compound & space group & system & theory & remark & result \\
\hline
diffusion of the Al self-interstitial along the Σ7 (321)[-111] symmetric tilt grain boundary in CsCl-type RuAl & - & - & RPBE & not checked against measurements; a path might leave an antisite behind; may depend on the cell's width; the defect's lowest form includes an antisite, and might come apart & excess migration barrier over bulk for the easiest direction 0.57 eV; migration barrier in the easiest direction minus the bulk's, plus the segregation energy -3.25 eV \\
Mo–F bond scission in MoF* to give Mo* and F* on C-modified Mo(110) (8.9 C adatoms per nm²) & - & slab cell with a surface area of 1.12 nm² & rev-vdW-DF2 & the layer has a lower arrangement that the search missed; the barrier may be too high, as the path starts above the reactants' lowest state; the surface itself rearranges; the layer rearranges into a higher form than its reference, and a lower one may exist; may include a further rebuilding of the surface; the barrier may be too low, as DFT didn't follow the whole path & Mo-F bond length in the transition state (breaking bond) 3.02 angstrom; magnitude of the TS imaginary frequency with the slab atoms held fixed 47 cm^-1; net Bader charge on the adsorbate in the activated complex 0.06 e; ZPE(TS) − ZPE(reactant state) -0.02 eV \\
hydroxylated m-HfO2(-111) with terminal and bridging OH coverages of 2.3 and 2.3 nm⁻² & - & Br atom (bonded to Hf, and to Hf of the surface; one of 3 alike) of intact adsorbed HfBr4, 0.76 nm⁻² coverage & PBEsol ΔSCF on r2SCAN+rVV10 geometries & its lab check passed, but had no case like this; at best metastable, as a reacted form is lower; a bond of the surface opens & E_B(Br 3d5/2) (adsorbate-free surface E_vac = 0, calibrated to one experimental line) 73.97 eV \\
aqueous cleavage of the Si-O bond of Si(CH3)3-OSi(OH)3 (a cluster model of a silylated oxide or low-k film) by water (helped by ethylenediamine) & - & 3 additional explicit water molecules, 1 M etchant, associative mechanism & LC-ωPBE-D3(BJ)/SMD//B3LYP-D4 & this method missed its lab check & ΔG(separated reactants → reactant complex) at 25 °C 0.5 kJ mol⁻¹; first transition-state free energy referenced to the reactants at infinite separation (silicon–oxygen bond formation, 25 °C) 87.6 kJ mol⁻¹; Gibbs free energy of the intermediate (adduct) relative to the separated reactants at 25 °C 73.9 kJ mol⁻¹; G_rel(TS2) at 25 °C (Si–O bond rupture, isolated reactants = 0) 77.7 kJ mol⁻¹; Gibbs free energy of the product complex relative to the separated reactants at 25 °C 15.7 kJ mol⁻¹ \\
gaseous Ga(NEt2)3 & - & name: tris(diethylamido)gallium & ωB97M-V//ωB97X-D3(BJ) & - & root-mean-square orbital radius r_rms of the excess electron (relaxed anion) 2.2 angstrom \\
nonstoichiometric perovskite SrTiO3 missing 1 Sr and 1 O per 4-formula-unit supercell & - & lowest-energy configuration found, zero stress, space group P1, pseudocubic axes with a ≤ b ≤ c & r2SCAN+rVV10 & not checked against measurements; functionals disagree on whether it's polar; omits the quantum motion that keeps real SrTiO3 non-polar; includes local shifts around the defects & mean Ti polar displacement along the a axis 0.061 angstrom; mean Ti polar displacement along the b axis 0.032 angstrom; average c-axis polar displacement of titanium atoms 0.158 angstrom \\
Si-N cleavage reaction in the SiN_x wet etch by aqueous HF (model cluster Si(NH2)2F-NHSiH3) & - & 2 additional explicit water molecules, 1 M etchant, associative mechanism & LC-ωPBE-D3(BJ)/SMD//B3LYP-D4 & this method missed its lab check; probably overstates the barrier, as another protonated group would leave first; ωB97M-V's Si-N barriers are far below those from measured etch rates & overall free-energy barrier ΔG‡ (25 °C, largest climb from the reactants or any earlier minimum) 57.0 kJ mol⁻¹; common logarithm of the transition-state theory (TST) rate per bond per second in 1 molar etchant at 25 °C 2.8 \\
amorphous indium gallium zinc oxide with an atomic ratio of In:Ga:Zn = 3:2:1 & - & Ga atom (bonded to 4 O; 2.81 Å from the defect) at an O vacancy holding one H (charge -1; as H on metal; the missing O was bonded to 2 In and 1 Zn; nearest metals In at 2.0 Å, Zn at 2.3 Å, In at 2.5 Å, Ga at 2.8 Å and Ga at 3.4 Å) & r²SCAN & such values missed their lab check; a learned potential made the glass; it may ionize in a larger cell; metals trap two of the electrons, and in HSE06 such forms are almost never as stable as charge +1 & gallium-71 quadrupolar coupling C_Q -17.3 MHz; asymmetry parameter of the nuclear quadrupole interaction 0.33 \\
N2 adsorbed on the Al/Ir termination of IrAl(110) & - & - & rev-vdW-DF2 & this method missed its lab check & adsorption energy E_ads (negative = bound) -0.60 eV; formation energy relative to NH3(g) and H2(g) 1.09 eV \\
gaseous [V(NMe2)4]2 & - & - & PBE0-D3(BJ) & a ground state's spin is unsure & magnitude of the dipole moment 0.09 D; HOMO eigenvalue -5.63 eV; calculated HOMO/LUMO gap, ΔE_H-L 4.92 eV; zero-point vibrational energy 1722.4 kJ mol⁻¹; standard entropy S° at 298 K 1006 J/(mol K); harmonic wavenumber of the strongest infrared band 2972 cm^-1 \\
gas-phase dissociation BMe2(O2CH) → BMe(O2CH) + CH3 & - & - & PBE0-D3(BJ)//ωB97X-D3(BJ) & not checked against measurements & energy required to break the bond at T = 0 K 3.31 eV \\
α-quartz SiO2 & P3221 & Ge on Si's site next to N on O's site, charge +1, spin 1, about C1 symmetry, nucleus: Ge with 3 O at 1.70 to 1.71 Å and 1 N at 1.90 Å, part of the defect, 1.9 Å from the atom with the most spin & HSE & the isotropic part lacks core polarization & isotropic hyperfine coupling A_iso of the ⁷³Ge nucleus 9.63 MHz; anisotropic ⁷³Ge hyperfine coupling constant b (A∥ = a + 2b) 0.39 MHz \\
amorphous indium gallium zinc oxide with an atomic ratio of In:Ga:Zn = 3:1:2 & - & O atom (bonded to 1 Ga and 3 Zn; 3.28 Å from the defect) at an O vacancy holding one H (charge +1; as H on metal; the missing O was bonded to 3 In and 1 Zn; nearest metals Zn at 1.8 Å, In at 2.1 Å, In at 2.5 Å, In at 2.6 Å and Zn at 3.6 Å) & HSE06 on r2SCAN geometries & such values missed their lab check; a learned potential made the glass & electric quadrupole coupling constant C_Q of the O-17 nucleus -2.09 MHz \\
N on O's site in amorphous Ga-Zn oxide (Ga:Zn = 1:2) & - & at an O site originally bonded to Zn at 1.95 Å, Zn at 1.97 Å, Zn at 2.00 Å, Zn at 2.02 Å, Fermi level at the conduction band minimum, against ½N2 and ½O2 & r²SCAN & a learned potential made the glass; not checked against measurements, and a related check on crystals missed; a single hole may be bound too weakly; one site in one model & E^f (q = 0) 4.27 eV \\
gas-phase dissociative electron attachment e⁻ + BMe2(NH3) → BMe(NH3) + CH3⁻ & - & - & B2GP-PLYP-D3(BJ)//ωB97X-D3(BJ) & not checked against measurements & thermochemical onset at 0 K 3.71 eV \\
wurtzite GaN & P63mc, #186 & pair made of a Sn substitutional on Ga and a N vacancy defect, N↑ − N↓ equivalent to 1 μB at q = +1 and 0 μB at q = 0 & HISS + one-dimensional multiphonon theory with HSE06 coupling & such values missed their lab check badly, and real capture can be far faster & σ_n (direct multiphonon, 300 K, q = +1) 1.4e-13 cm² \\